[hybrid DFT (HSE06)] cubic ordered Mg0.125Zn0.875Se in F-43m, #216, substitutional Ca on the Zn site, atomically ordered alloy, substitution at the 4b Wyckoff site, 4 neighbouring Se atoms, average site–Se distance 2.47 Å: sole stable charge state = 0.00 e
[hybrid DFT (HSE06)] InAl3P4 in P-43m, Gd on Al's site, an ordered alloy: sole stable charge state = 0.00 e